## Pd2NiPtGe4 (No. 6), 1 + 1 superlattice
DFT (PBEsol) results
average distance from Ni to its 6 nearest neighbors: 2.469 Å
average distance from Pt to its 6 nearest neighbors: 2.534 Å